{"formula": "CdP2", "sg": "Pna21", "case": "-0.5% uniaxial strain along [010]", "xc": "PBEsol+D3", "strain energy [meV/atom]": 0.105, "uniaxial tensile stress (negative in compression) [GPa]": -0.312}
{"formula": "ordered Mg0.75Cd0.25Te", "sg": "P-43m", "case": "uniaxially strained by -0.5% along [111]", "xc": "OFR2", "strain energy [meV/atom]": 0.155, "uniaxial tensile stress (negative in compression) [GPa]": -0.247}
{"formula": "ordered Ga0.75Al0.25P", "sg": "P-4m2", "case": "under biaxial strain of -0.75% in the (001) plane", "xc": "SevenNet-0 (machine-learned potential)", "strain energy [meV/atom]": 0.669, "⟨σ∥⟩ (tension positive) [GPa]": -0.689}
{"formula": "zinc-blende InSb", "sg": "F-43m", "case": "+2.4% uniaxial strain along [110]", "xc": "PET-MAD-S 1.6 (machine-learned potential)", "strain energy [meV/atom]": 3.322, "uniaxial tensile stress (negative in compression) [GPa]": 1.326}
{"formula": "AgCs3K2Sb2", "sg": "R-3m", "case": "under biaxial strain of -1.5% in the (0001) plane", "xc": "OFR2", "strain energy [meV/atom]": 2.523, "⟨σ∥⟩ (tension positive) [GPa]": -0.667}
{"formula": "Al4N3P", "sg": "P-43m", "case": "+2.25% biaxial strain in (001), no Poisson relaxation", "xc": "PET-MAD-S 1.6 (machine-learned potential)", "strain energy [meV/atom]": 14.79, "⟨σ∥⟩ (tension positive) [GPa]": 8.013}
{"formula": "rutile SnO2", "sg": "P42/mnm", "case": "+3% shear strain between [100] and [001]", "xc": "PET-OMat-S+D3(BJ) (machine-learned potential)", "strain energy [meV/atom]": 3.037, "shear stress component [GPa]": 2.607}
{"formula": "GeMgN2", "sg": "R3m", "case": "uniaxially strained by -0.5% along [0001]", "xc": "DFT (PBEsol)", "strain energy [meV/atom]": 0.276, "uniaxial tensile stress (negative in compression) [GPa]": -1.405}